Simulation summary

According to PBEsol, Zr5NbPt2 intermetallic [No. 115] has an energy of formation of -0.57 eV per atom. At the rev-vdW-DF2 level, Pt2TeSCl4 [No. 1] shows a volume of 23.5 Å³ per atom. At the r²SCAN level, a 2D slab of ordered W0.6Mo0.4S1.4Se0.6 [No. 8] (layer count 2) (remark: doubtful) shows an ionization potential of 4.88 eV. At the PBEsol level, a sheet of RuI3 (remark: doubtful: the moment doesn't fit the electron count, so bands are partly filled on this k-mesh) shows a largest spin moment on one atom of 0.448 μB. According to SevenNet-l3i5 (machine-learned potential), the S_Se defect in ordered BeSe0.5Te0.5 [No. 122] (1 of 16 replaced) has a substitution energy of -0.27 eV. At the PBEsol level, Ti2Ge [I4/mcm] shows a density of states within about 0.4 eV of the Fermi level of 0.664 states/eV per atom. According to r²SCAN+D3(BJ), a sheet of HfZrTiTe6 [Cm] (2 layers) has a work function of 4.95 eV. At the PET-MAD-S 1.6 (machine-learned potential) level, the C_i (q = 0) defect in HfTa3Si2 (hafnium tantalum silicide) [No. 42] (pure-element reservoirs, 36-atom supercell) shows a defect formation energy of 0.73 eV.